Computed values

| Formula | Space group | Theory | Remark | Net magnetic moment [μB per atom] |
|---|---|---|---|---|
| C36 MgNi2 | P6_3/mmc | r²SCAN | the magnetic order is undecided | 0.2 |
| CeRh4Zn3 | R-3m | r²SCAN | - | 0.0 |
| Ba2CuUO6 | I4/m | HSE06 | the magnetic order is undecided | 0.0 |
| KLi6TaO6 | R-3m | HSE06 | - | 0.0 |
| Ir3S8 | R-3 | PBEsol | - | 0.0 |
| MgAg2Sn | Fm-3m | r²SCAN | - | 0.0 |
| Ag3PSe4 | Pmn2_1 | r²SCAN | - | 0.0 |
| Y3GeSe2 | Immm | r²SCAN | - | 0.0 |
| HgCd3Te4 | P-43m | r2SCAN+rVV10 | - | 0.0 |
| Tb2MgS4 | Fd-3m | r²SCAN | 4f moments left out | 0.0 |
| Hg3In4S | Cmmm | r2SCAN+rVV10 | - | 0.0 |
| Ge2S3 | C2/m | r2SCAN+rVV10 | - | 0.0 |
| disodium trititanate | P2_1/m | r²SCAN | - | 0.0 |
| Zr3Si | P4_2/n | r²SCAN | - | 0.0 |
| BaTbCuO2(BO3) | P4bm | r2SCAN+U | 4f moments left out | 0.0 |
| LaAs2 | P21/c | HSE06 | - | 0.0 |
| Al4Se3S | P63mc | r2SCAN+rVV10 | - | 0.0 |
| Zn2HfO4 | P4_122 | HSE06 | - | 0.0 |
| CoBe2 | Fd-3m | r²SCAN | - | 0.5 |
| Co3PdO6 | P2/m | r²SCAN | - | 0.1 |
| HfZrOs2 | Fm-3m | r²SCAN | - | 0.0 |
| Cs2PdBi2 | Cmcm | r2SCAN+rVV10 | - | 0.0 |
| BaZnS2 | Pnma | HSEsol | - | 0.0 |
| HfMoZn4 | F-43m | r²SCAN | - | 0.0 |